Computed values

Q: What does r2SCAN+rVV10 give for C:H glass (93 at.% C and 7 at.% H, 2.308 g/cc) (remark: a learned potential made the glass)?
A: The Young's modulus is 299 GPa, the ⟨CN⟩ is 3.16, the average nearest-neighbor bond length is 1.451 Å, the formation energy relative to the pure elements is 0.538 eV per atom and the hydrostatic pressure is 1.0 GPa.

Q: What does r2SCAN+rVV10 give for amorphous Si72N28 at 2.273 g/cm³ (remark: a learned potential made the glass)?
A: The Young's modulus is 126 GPa, the ⟨CN⟩ is 3.63, the average nearest-neighbor bond length is 2.110 Å, the formation energy relative to the pure elements is -0.291 eV per atom and the hydrostatic pressure is -5.3 GPa.

Q: What does r2SCAN+rVV10 give for SiB₄.₃₃₃C₃N₂.₇₇₈ glass (2.961 g/cc) (remark: a learned potential made the glass)?
A: The Young's modulus is 392 GPa, the ⟨CN⟩ is 3.77, the average nearest-neighbor bond length is 1.622 Å, the formation energy relative to the pure elements is -0.234 eV per atom and the hydrostatic pressure is 8.3 GPa.

Task: estimate the r2SCAN+rVV10 result for BCN:H glass (37 at.% B, 27 at.% C, 31 at.% N and 5 at.% H, 2.925 g/cc) (remark: a learned potential made the glass).
Answer: Young's modulus 457 GPa

Task: estimate the r2SCAN+rVV10 result for SiC₁₉ glass (3.450 g/cc) (remark: a learned potential made the glass).
Answer: Young's modulus 842 GPa, ⟨CN⟩ 3.96, average nearest-neighbor bond length 1.571 Å, formation energy relative to the pure elements 0.595 eV per atom and hydrostatic pressure 19 GPa

Q: What does r2SCAN+rVV10 give for SiB₀.₅C₂.₈₇₅N₁.₈₇₅ glass (2.898 g/cc) (remark: a learned potential made the glass)?
A: The Young's modulus is 309 GPa, the ⟨CN⟩ is 3.29, the average nearest-neighbor bond length is 1.577 Å, the formation energy relative to the pure elements is -0.161 eV per atom and the hydrostatic pressure is 7.4 GPa.

Q: What does r2SCAN+rVV10 give for SiB₀.₂₄C₂.₃₆N₀.₄ glass (3.062 g/cc) (remark: a learned potential made the glass)?
A: The Young's modulus is 356 GPa, the ⟨CN⟩ is 3.71, the average nearest-neighbor bond length is 1.702 Å, the formation energy relative to the pure elements is 0.225 eV per atom and the hydrostatic pressure is 8.8 GPa.

Q: What does r2SCAN+rVV10 give for BCN glass (atomic ratio B:C:N = 28:65:7, 2.896 g/cc) (remark: a learned potential made the glass)?
A: The Young's modulus is 500 GPa, the ⟨CN⟩ is 3.71, the average nearest-neighbor bond length is 1.550 Å, the formation energy relative to the pure elements is 0.344 eV per atom and the hydrostatic pressure is 11 GPa.

Q: What does r2SCAN+rVV10 give for amorphous C80H20 at 2.431 g/cm³ (remark: a learned potential made the glass)?
A: The Young's modulus is 325 GPa, the ⟨CN⟩ is 3.36, the average nearest-neighbor bond length is 1.474 Å, the formation energy relative to the pure elements is 0.400 eV per atom and the hydrostatic pressure is 11 GPa.

Task: estimate the r2SCAN+rVV10 result for SiB₁.₂₉₄C₀.₆₄₇ glass (2.098 g/cc) (remark: a learned potential made the glass).
Answer: Young's modulus 155 GPa, average nearest-neighbor bond length 1.908 Å, formation energy relative to the pure elements 0.386 eV per atom and hydrostatic pressure -7.5 GPa

Task: estimate the r2SCAN+rVV10 result for BCN glass (atomic ratio B:C:N = 47:7:46, 3.114 g/cc) (remark: a learned potential made the glass).
Answer: Young's modulus 528 GPa, ⟨CN⟩ 3.64, average nearest-neighbor bond length 1.532 Å, formation energy relative to the pure elements -0.757 eV per atom and hydrostatic pressure 12 GPa

Task: estimate the r2SCAN+rVV10 result for BCN glass (atomic ratio B:C:N = 26:50:24, 3.011 g/cc) (remark: a learned potential made the glass).
Answer: Young's modulus 526 GPa, ⟨CN⟩ 3.57, average nearest-neighbor bond length 1.524 Å, formation energy relative to the pure elements 0.0371 eV per atom and hydrostatic pressure 9.9 GPa

Task: estimate the r2SCAN+rVV10 result for SiBN:H glass (14 at.% Si, 18 at.% B, 18 at.% N and 50 at.% H, 1.969 g/cc) (remark: a learned potential made the glass).
Answer: Young's modulus 87.2 GPa, average nearest-neighbor bond length 1.658 Å, formation energy relative to the pure elements -0.303 eV per atom and hydrostatic pressure 8.9 GPa

Q: What does r2SCAN+rVV10 give for BN glass (atomic ratio B:N = 62:38, 2.147 g/cc) (remark: a learned potential made the glass)?
A: The Young's modulus is 196 GPa, the ⟨CN⟩ is 3.48, the average nearest-neighbor bond length is 1.554 Å, the formation energy relative to the pure elements is -0.621 eV per atom and the hydrostatic pressure is 1.1 GPa.

Task: estimate the r2SCAN+rVV10 result for amorphous C58Si33O9 at 2.383 g/cm³ (remark: a learned potential made the glass).
Answer: Young's modulus 165 GPa, ⟨CN⟩ 3.33, average nearest-neighbor bond length 1.765 Å, formation energy relative to the pure elements 0.0184 eV per atom and hydrostatic pressure -0.47 GPa

Q: What does r2SCAN+rVV10 give for SiN:H glass (30 at.% Si, 20 at.% N and 50 at.% H, 1.970 g/cc) (remark: a learned potential made the glass)?
A: The Young's modulus is 58.4 GPa, the average nearest-neighbor bond length is 1.780 Å, the formation energy relative to the pure elements is -0.382 eV per atom and the hydrostatic pressure is 3.7 GPa.